DFT results

With mBEEF, we obtain for SnGe3STeSe2 [Aem2] (remark: doubtful: it includes the strain energy of another functional's geometry) a relative energy taking the Pm atomic ordering with 62% unlike-species pairs as zero of 10.05 meV atom⁻¹.

With PBEsol, we obtain for PbCd2ZnSe4 [Pm] (Pm order with 46% unlike pairs) a relative energy taking the Pm atomic ordering with 62% unlike-species pairs as zero of -14.12 meV atom⁻¹.